First-principles data

Sc2ZrPtO (P4/mmm) by DFT (r2SCAN) -> lightness (L*) 78, CIELAB a* (+ red, − green) -8, CIELAB b* (+ yellow, − blue) 5, chroma in the CIE L*a*b* colour space 10
orthorhombic Ta6Mn5Ru (Immm) by DFT (r2SCAN) -> lightness (L*) 81, CIELAB a* (+ red, − green) -1, CIELAB b* (+ yellow, − blue) 0.00, chroma in the CIE L*a*b* colour space 1
orthorhombic VRh2Ir (Cmcm) by DFT (r2SCAN) -> lightness (L*) 88, CIELAB a* (+ red, − green) -1, CIELAB b* (+ yellow, − blue) -1, chroma in the CIE L*a*b* colour space 2
monoclinic MgBi2 (C2/m) by r2SCAN+rVV10 -> lightness (L*) 82, CIELAB a* (+ red, − green) -1, CIELAB b* (+ yellow, − blue) 1, chroma in the CIE L*a*b* colour space 2